Calculated properties

With r2SCAN+U+rVV10, we obtain for Ni2NaRb3Cl9 in P-3m1 a volume of 24.1 Å³/atom.
With DFT (r2SCAN), we obtain for Ga3Pd2Mg2 in C2/m a permittivity at 633 nm (ε1) of -7.9 and a permittivity at 633 nm (ε2) of 21.
With DFT (r2SCAN), we obtain for Co2IrAl4 in R-3m a unscreened plasma energy of free electrons of 3.44 eV, a lowest plasmon of 20.11 eV, a plasmonic quality −ε1/ε2 at 633 nm of 0.15, a sunlight absorbed by an opaque piece of 43 %, a daylight through a 10 nm film of 35 % and a mean interband ε2 from 800 to 2500 nm of 41.
Calculations on PdRhGe2 in Pmn21 with DFT (r2SCAN) yield an electrons per atom (filled shells, Rh 4d) of 8.4, a band centre from the Fermi level (filled shells, Rh 4d) of -2.88 eV, an electrons per atom (filled shells, Pd 4d) of 9.2, a band centre from the Fermi level (filled shells, Pd 4d) of -4.03 eV, an electrons per atom (filled shells, Ge 4s) of 1.4 and a band centre from the Fermi level (filled shells, Ge 4s) of -9.07 eV.
With DFT (r2SCAN), we obtain for Zr3MgSc6 in P21/m a field gradient Vzz (Mg) of 1.03 ×10²¹ V/m², a field gradient's asymmetry (Mg) of 0.18, a quadrupole coupling size (Mg) of 4.94 MHz and a highest NQR line (Mg) of 1.47 MHz.
With r2SCAN+rVV10, we obtain for CdCa2SbP in Cmc21 a mean electron mass of 0.40 m_e.
Calculations on Al5Ag12Sr2 in R-3m with DFT (r2SCAN) yield a states at the Fermi level per eV per atom of its element (Sr 4d) of 0.55, a states at the Fermi level per eV per atom of its element (Ag 4d) of 0.041 and a states at the Fermi level per eV per atom of its element (Al 3p) of 0.32.
With r2SCAN+rVV10, we obtain for Rb4BiPu3Se8 in R-3m a net moment of 0.94 μB/atom.